Computed values

HfZr$_2$Se$_6$ (Immm) was studied in LDA (remark: doubtful), where its density of states within about 0.2 eV of the Fermi energy equals 0.392 states/eV per atom.
ordered Sn$_{0.5}$Si$_{0.5}$O$_2$ (C2) was studied in PBE+D3 (remark: doubtful: it includes the strain energy of another functional's geometry), where its ΔE$_f$ equals -2.0 eV per atom.
Within PET-OMat-S (machine-learned potential), PtNi$_3$GeSi$_3$ (Pm) is found to have an atomic volume of 13 Å³ per atom.
WMo$_2$ (I4/mmm) was studied in PBE, where its a-axis lattice constant equals 3.169 Å, its unit cell dimension c equals 9.517 Å, its mass density equals 13.06 g/cm³ and its average nearest-neighbour interatomic distance equals 2.745 Å.
Within RPBE, LiNiOS (R3m) (at 8 GPa) is found to have a density of states within about 0.2 eV of the Fermi energy of 0.593 states/eV per atom and an avg. Fermi velocity v$_F$ of 2.684 10⁵ m/s.
Within EAM (force field), Co$_3$Ni$_2$Cu$_3$Al$_8$ (Pmm2) (at 5 GPa) is found to have an atomic volume of 13 Å³ per atom.
Within PBE+D3+SOC, Cd$_2$SnGeO$_6$ (R3) (+0.5% biaxial strain parallel to (0001)) is found to have a m$_e$* of 0.13 mₑ.
A two-dimensional crystal of ZrSn$_3$S$_8$ was studied in LDA (remark: doubtful: the differences between the cells may be largely numerical noise or rounding), where its m$_e$* equals 0.36 mₑ.
VMoTe$_2$ (P$\bar{3}$m1) was studied in PBE (remark: doubtful), where its density of states within about 0.2 eV of the Fermi energy equals 0.589 states/eV per atom, its avg. Fermi velocity v$_F$ equals 2.773 10⁵ m/s, its spin polarisation near the Fermi level equals 86.67 % and its largest local magnetic moment (spin contribution) equals 1.624 μ_B.
Within rev-vdW-DF2, h-BN (under uniaxial strain of -1.6% in the [1$\bar{1}$00] direction) is found to have a mean ε$_{trans}$ of 0.139 %.
HfSn$_3$O$_8$ (Pmmm) was studied in PBEsol, where its a-axis lattice constant equals 3.205 Å, its unit cell dimension b equals 6.762 Å, its unit cell dimension c equals 6.790 Å, its mass density equals 7.477 g/cm³, its average nearest-neighbour interatomic distance equals 2.071 Å and its shortest Sn–neighbor distance in the first coordination shell equals 2.069 Å.
MoAl2 (P4/mmm) was studied in PET-OMat-S (machine-learned potential) (remark: without LO-TO splitting), where its highest-frequency Γ mode without LO–TO splitting equals 379 cm-1.
ordered Mg$_{0.5}$Zn$_{0.5}$O (R3m) (+2.4% biaxial strain parallel to (0001)) was studied in r2SCAN, where its ε(0) equals 8.
LaBiAl$_2$O$_6$ (I$\bar{4}$2m) was studied in BLYP (remark: doubtful: it includes the strain energy of another functional's geometry), where its ΔE$_f$ equals -2.8 eV per atom.
Within PBEsol, BaSr$_2$Sn$_3$O$_9$ (P4/mmm) (keeping the BaSr$_2$Ti$_3$O$_9$ lattice) is found to have a m$_e$* of 0.26 mₑ.
Within PBE, B2 CoFe (Pm-3m) (remark: doubtful: the cells may differ in a second way, such as a distortion that only some of them made, so their differences needn't come from the stated change) is found to have a density of states within about 0.4 eV of the Fermi energy of 0.665 states/eV per atom, a spin polarisation near the Fermi level of -53.93 %, a largest local magnetic moment (spin contribution) of 2.808 μ_B and a relative energy vs. R$\bar{3}$m ordering of -122.3 meV atom⁻¹. Experiment gives it an ordered moment of 2.9 μB (for Fe, ordered alloy, neutron diffraction and magnetometer).
Within CHGNet 0.3.0 (machine-learned potential), Sr$_2$TiMnO$_6$ (P4/mmm) (remark: not the ground state) is found to have a Voigt–Reuss–Hill shear modulus of 73.04 GPa, an aggregate Young's modulus Y (VRH) of 185.6 GPa, an elastic stiffness constant C$_{11}$ of 213.4 GPa, an elastic stiffness constant C$_{12}$ of 95.10 GPa, an elastic stiffness constant C$_{13}$ of 88.55 GPa and an elastic stiffness constant C$_{33}$ of 244.9 GPa.
Mg2AuCu3 (R-3m) (+0.75% biaxial strain in the (0001) plane) was studied in SevenNet-l3i5 (machine-learned potential), where its strain-induced change in total energy equals 0.715 meV atom⁻¹ and its average in-plane stress (tensile positive) equals 0.967 GPa.
Within PBEsol, MnFeNi$_6$ (P4/mmm) (+1% biaxial strain parallel to (100)) is found to have an atomic volume of 11 Å³ per atom.
Na2LiAlH6 (Fm-3m) (+1% uniaxial strain along [110]) was studied in PET-OMAD-S (machine-learned potential), where its strain-induced change in total energy equals 0.212 meV atom⁻¹ and its tension-positive uniaxial stress equals 0.699 GPa.
PbCl2-type BaCl$_2$ (-0.75% biaxial strain parallel to (100)) was studied in HSE06@PBE, where its theoretical minimum direct band gap equals 6.282 eV.
ordered Ge$_{0.625}$Si$_{0.375}$ (P3m1) was studied in PBEsol, where its ΔE$_f$ equals 0.0 eV per atom.
Within PBE+D3(BJ), ordered CdSe$_{0.5}$Te$_{0.5}$ (R3m) (+2% biaxial strain parallel to (0001)) is found to have a strain-induced change in total energy of 5.630 meV atom⁻¹ and an average in-plane stress (tensile positive) of 1.379 GPa.
LiSr$_2$Ge$_3$ (Pnnm) (under uniaxial strain of -1% in the [010] direction) was studied in PBEsol, where its density of states within about 0.4 eV of the Fermi energy equals 0.251 states/eV per atom, its strain-induced change in total energy equals 0.603 meV atom⁻¹ and its tension-positive uniaxial stress equals -0.800 GPa.
ordered Ge$_{0.5}$Si$_{0.5}$O$_2$ (I$\bar{4}$) (+0.75% biaxial strain parallel to (001)) was studied in r2SCAN, where its theoretical minimum direct band gap equals 5.479 eV.
HfSnS4 (P-3m1) was studied in PBE+D3(BJ), where its elastic stiffness constant C$_{33}$ equals 37.41 GPa, its elastic stiffness constant C$_{44}$ equals 10.85 GPa and its Voigt-Reuss-Hill Poisson ratio ν$_{VRH}$ equals 0.226.
Within PBE+U, Rb2VTe3O12 (R-3m) is found to have an atomic volume of 15 Å³ per atom.
Within PBE+U, Mn2PCl (R-3m) (at 3 GPa) is found to have a largest local magnetic moment (spin contribution) of 4.292 μ_B.
Within PBE, Na$_9$Sn$_4$ (Cmcm) (shear strain of +4.5% between the [010] and [001] directions) is found to have a theoretical E$_{gap}$ of 0.0 eV.
Cu$_2$H$_2$OS (Pm) was studied in PBE, where its ΔE$_f$ equals -0.3 eV per atom.
Within PET-OMAD-S (machine-learned potential), ordered In$_{0.75}$Ga$_{0.25}$P (P$\bar{4}$3m) is found to have a bulk modulus B$_0$ of 67 GPa.
Within rev-vdW-DF2, Ga$_3$Al$_3$N$_4$Sb$_2$ (P3m1) (at 4 GPa) is found to have a dilatation ΔV/V of -5.070 %.